Calculated properties

double perovskite YBa2SbO6, +2.25% shear deformation between [110] and [001] by HSE06+BSE => 589 nm refractive index with excitonic contributions included 2.077
Mg6GeO8 (space group Fm-3m), (001)-plane biaxial strain: +0.8% by HSE06+BSE => 589 nm refractive index with excitonic contributions included 1.823
dicalcium stannate (space group Pbam), (010) plane strained biaxially by +3%, remaining dimensions unchanged by HSE06+BSE => 589 nm refractive index with excitonic contributions included 2.002
orthorhombic-I zirconium oxide (space group Pbca), +4.5% shear deformation between [010] and [001] by G0W0+BSE => 589 nm refractive index with excitonic contributions included 2.329 [lab value: unstrained ZrO2 (cubic, Fm-3m): refractive index 2.16]
BaLiSeF (space group P4/nmm) by HSE06+BSE => 589 nm refractive index with excitonic contributions included 2.243
cubic BZO by HSE06+BSE => 589 nm refractive index with excitonic contributions included 2.252
Al2MgGeO6 (space group R3) by HSE06+BSE => 589 nm refractive index with excitonic contributions included 1.879
NbAlPb2O6 (space group Fm-3m), uniaxial ε_[110] = +2.4%, ε_⊥ = 0 by HSE06+BSE => 589 nm refractive index with excitonic contributions included 2.634
Zn5MgS4Se2 (space group P3m1) by G0W0+BSE => 589 nm refractive index with excitonic contributions included 2.439
gamma-C2S by HSE06+BSE => 589 nm refractive index with excitonic contributions included 1.713 [lab value: refractive index 1.642 (γ (olivine type), at 589 nm, least principal value)]
corundum-type indium sesquioxide, uniaxial ε_[1-100] = -4.5%, ε_⊥ = 0 by HSE06+BSE => 589 nm refractive index with excitonic contributions included 2.126 [lab value: unstrained In2O3 (Ia-3): refractive index 1.95 (at 1250 nm)]
MgSr2H6 (space group P-3m1), uniaxial ε_[11-20] = +2%, ε_⊥ = 0 by HSE06+BSE => 589 nm refractive index with excitonic contributions included 2.356